Simulation summary

| compound | method | remark | result |
|---|---|---|---|
| HgZnSe (Hg content 25%)/ZnMgSe (Zn content 93.75%) heterostructure, (001) orientation, at the in-plane lattice constant of GaAs | HSE06+SOC | - | conduction band lineup (Zn₀.₉₃₇₅Mg₀.₀₆₂₅Se measured from Hg₀.₂₅Zn₀.₇₅Se) 0.604 eV; valence band lineup (Hg₀.₂₅Zn₀.₇₅Se measured from Zn₀.₉₃₇₅Mg₀.₀₆₂₅Se) 0.307 eV; calculated Eg(Hg₀.₂₅Zn₀.₇₅Se) 1.459 eV; calculated Eg(Zn₀.₉₃₇₅Mg₀.₀₆₂₅Se) 2.371 eV |
| GeSn (Sn content 6.25%)/InGaP (In content 37.5%) heterostructure, (110) orientation, at the in-plane lattice constant of Ge | HSE06+SOC | this method failed a lab check: barrier for electrons | conduction band lineup (In₀.₃₇₅Ga₀.₆₂₅P measured from Ge₀.₉₃₇₅Sn₀.₀₆₂₅) 0.343 eV |